According to GGA-PBE, In_Cd in defect chalcopyrite CdAl2Te4 (substitution level 1/5) has a substitution energy of 0.85 eV.